Calculated properties

Q: What does CCSD(T)//ωB97X-D3(BJ) give for the gas-phase dissociative ionization e⁻ + Te(OMe) → Te + OCH3⁺ (rearranged) + 2 e⁻ (remark: not checked against measurements)?
A: The thermodynamic threshold (T = 0 K) is 9.28 eV.

Q: What does r2SCAN-D4//ωB97X-D3(BJ) give for the reaction ZnHF(g) + e⁻ → ZnF⁺(g) + H⁻(g) + e⁻ (remark: not checked against measurements)?
A: The thermodynamic threshold (T = 0 K) is 12.39 eV.

Task: estimate the B2GP-PLYP-D3(BJ)//ωB97X-D3(BJ) result for the gas-phase DEA reaction AlF2Br + e⁻ → AlFBr⁻ + F (remark: not checked against measurements).
Answer: thermodynamic threshold (T = 0 K) 4.34 eV

Q: What does r2SCAN-D4//ωB97X-D3(BJ) give for the gas-phase reaction e + RuHF2 → RuF2 + H⁺ + 2e (remark: not checked against measurements)?
A: The thermodynamic threshold (T = 0 K) is 16.08 eV.

Q: What does r2SCAN-D4//ωB97X-D3(BJ) give for the gas-phase dissociative electron attachment e⁻ + SnCl4(NHMe2) → SnCl4⁻ + HNMe2 (remark: not checked against measurements)?
A: The thermodynamic threshold (T = 0 K) is -1.72 eV.

Task: estimate the ωB97M-V//ωB97X-D3(BJ) result for the gas-phase ion-pair formation e⁻ + Rh(hfac)(cod) → Rh(cod)⁺ + hfac⁻ + e⁻ (cod: 1,5-cyclooctadiene, hfac: hexafluoroacetylacetonato) (remark: not checked against measurements).
Answer: thermodynamic threshold (T = 0 K) 6.65 eV

Q: What does ωB97M-V//ωB97X-D3(BJ) give for the reaction InH2(g) + e⁻ → InH⁺(g) + H⁻(g) + e⁻ (remark: not checked against measurements)?
A: The thermodynamic threshold (T = 0 K) is 8.71 eV.

Task: estimate the PBE0-D3(BJ)//ωB97X-D3(BJ) result for the gas-phase dissociative ionization e⁻ + TaHF → TaH + F⁺ + 2 e⁻ (remark: not checked against measurements; includes a large, rough spin-orbit shift; a ground state's spin is unsure).
Answer: thermodynamic threshold (T = 0 K) 23.91 eV

Q: What does PBE0-D3(BJ)//ωB97X-D3(BJ) give for the gas-phase dissociative electron attachment e⁻ + SiMe2F(NHSiMe3) → SiMe2F⁻ + NHSiMe3 (remark: not checked against measurements)?
A: The thermodynamic threshold (T = 0 K) is 3.94 eV.

Task: estimate the r2SCAN-D4//ωB97X-D3(BJ) result for the gas-phase ion-pair formation e⁻ + GaI2 → GaI⁺ + I⁻ + e⁻ (remark: not checked against measurements).
Answer: thermodynamic threshold (T = 0 K) 7.33 eV

Task: estimate the CCSD(T)//ωB97X-D3(BJ) result for the gas-phase dissociative ionization e⁻ + SiH3(tBu) → SiH2(tBu)⁺ + H + 2 e⁻ (remark: not checked against measurements).
Answer: thermodynamic threshold (T = 0 K) 10.84 eV

Q: What does PBE0-D3(BJ)//ωB97X-D3(BJ) give for WHCl⁺ formation from gas-phase WH2Cl (e⁻ + WH2Cl → WHCl⁺ + H + 2e⁻) (remark: not checked against measurements)?
A: The thermodynamic threshold (T = 0 K) is 11.07 eV.

Q: What does ωB97M-V//ωB97X-D3(BJ) give for the gas-phase ion-pair formation e⁻ + ZnH(iPr) → ZnH⁻ + iPr⁺ + e⁻ (remark: not checked against measurements; unsure, as CCSD(T) disagrees)?
A: The thermodynamic threshold (T = 0 K) is 9.06 eV.

Task: estimate the B2GP-PLYP-D3(BJ)//ωB97X-D3(BJ) result for the gas-phase ion-pair formation e⁻ + ZnMe(OSiH3) → Zn(OSiH3)⁻ + CH3⁺ + e⁻ (remark: not checked against measurements).
Answer: thermodynamic threshold (T = 0 K) 10.95 eV

Task: estimate the ωB97M-V//ωB97X-D3(BJ) result for the gas-phase dissociative electron attachment e⁻ + Te(OEt)2 → Te(OEt) + OEt⁻ (remark: not checked against measurements).
Answer: thermodynamic threshold (T = 0 K) 0.75 eV

Task: estimate the PBE0-D3(BJ)//ωB97X-D3(BJ) result for dissociative attachment of a free electron to an isolated FeBr molecule producing Fe and Br⁻ (remark: not checked against measurements; a ground state's spin is unsure).
Answer: thermodynamic threshold (T = 0 K) -0.16 eV

Q: What does PBE0-D3(BJ)//ωB97X-D3(BJ) give for the gas-phase dissociative ionization e⁻ + GeMeF → GeMe + F⁺ + 2 e⁻ (remark: not checked against measurements)?
A: The thermodynamic threshold (T = 0 K) is 22.74 eV.

Q: What does ωB97M-V//ωB97X-D3(BJ) give for the gas-phase dissociative ionization e⁻ + Mo(NtBu)2H2 → Mo(NtBu)2H + H⁺ + 2 e⁻ (remark: not checked against measurements)?
A: The thermodynamic threshold (T = 0 K) is 16.50 eV.

Q: What does ωB97M-V//ωB97X-D3(BJ) give for dissociative electron ionisation of an isolated Ga(OAc)2 molecule into Ga(OAc)⁺, neutral OAc and 2 outgoing electrons (remark: not checked against measurements)?
A: The thermodynamic threshold (T = 0 K) is 11.28 eV.

Q: What does CCSD(T)//ωB97X-D3(BJ) give for the MoOI2 + O⁻ channel of DEA to gaseous MoO2I2 (remark: not checked against measurements; some of this molecule's thresholds have a large triples correction)?
A: The thermodynamic threshold (T = 0 K) is 4.73 eV.

Q: What does r2SCAN-D4//ωB97X-D3(BJ) give for the gas-phase dissociative electron attachment e⁻ + WCp(CO)2(NO) → W(CO)2(NO)⁻ + Cp (remark: not checked against measurements; a ground state's spin is unsure)?
A: The thermodynamic threshold (T = 0 K) is 3.52 eV.

Q: What does ωB97M-V//ωB97X-D3(BJ) give for dissociative electron attachment to gas-phase Bi(OH)2 forming OH⁻ and Bi(OH) (remark: not checked against measurements)?
A: The thermodynamic threshold (T = 0 K) is 1.02 eV.

Q: What does ωB97M-V//ωB97X-D3(BJ) give for the reaction HOBr(g) + e⁻ → OH⁺(g) + Br⁻(g) + e⁻ (remark: not checked against measurements)?
A: The thermodynamic threshold (T = 0 K) is 11.77 eV.

Q: What does ωB97M-V//ωB97X-D3(BJ) give for the gas-phase ion-pair formation e⁻ + 1-C4F8 → CF2CFCF2⁺ + CF3⁻ + e⁻ (parent molecule: octafluoro-1-butene) (remark: not checked against measurements)?
A: The thermodynamic threshold (T = 0 K) is 9.64 eV.

Q: What does PBE0-D3(BJ)//ωB97X-D3(BJ) give for the NSi2H6⁺ (rearranged structure) + SiCl3⁻ ion-pair channel of electron collisions with SiCl3(NSi2H6) in the gas phase (remark: not checked against measurements)?
A: The thermodynamic threshold (T = 0 K) is 7.81 eV.

Q: What does B2GP-PLYP-D3(BJ)//ωB97X-D3(BJ) give for Ir(CO)⁺ formation from gas-phase IrI(CO) (e⁻ + IrI(CO) → Ir(CO)⁺ + I + 2e⁻) (remark: not checked against measurements; a ground state's spin is unsure)?
A: The thermodynamic threshold (T = 0 K) is 10.98 eV.

Task: estimate the CCSD(T)//ωB97X-D3(BJ) result for the gas-phase dissociative electron attachment e⁻ + SiFClBrI → SiFClBr⁻ + I (remark: not checked against measurements).
Answer: thermodynamic threshold (T = 0 K) 0.23 eV

Q: What does ωB97M-V//ωB97X-D3(BJ) give for the gas-phase DEA reaction CF3NO + e⁻ → CF3N⁻ + O (parent molecule: trifluoronitrosomethane) (remark: not checked against measurements)?
A: The thermodynamic threshold (T = 0 K) is 2.65 eV.

Task: estimate the PBE0-D3(BJ)//ωB97X-D3(BJ) result for the gas-phase DEA reaction SiClBr2I + e⁻ → SiBr2I⁻ + Cl (remark: not checked against measurements).
Answer: thermodynamic threshold (T = 0 K) 1.27 eV

Task: estimate the PBE0-D3(BJ)//ωB97X-D3(BJ) result for the gas-phase dissociative ionization e⁻ + MgCl(OMe) → Mg(OMe) + Cl⁺ + 2 e⁻ (remark: not checked against measurements).
Answer: thermodynamic threshold (T = 0 K) 17.63 eV

Q: What does B2GP-PLYP-D3(BJ)//ωB97X-D3(BJ) give for AlCl⁺ formation from gas-phase AlHCl (e⁻ + AlHCl → AlCl⁺ + H + 2e⁻) (remark: not checked against measurements)?
A: The thermodynamic threshold (T = 0 K) is 10.60 eV.

Q: What does B2GP-PLYP-D3(BJ)//ωB97X-D3(BJ) give for the gas-phase dissociative ionization e⁻ + MgCl(NH2) → MgCl⁺ + NH2 + 2 e⁻ (remark: not checked against measurements)?
A: The thermodynamic threshold (T = 0 K) is 11.24 eV.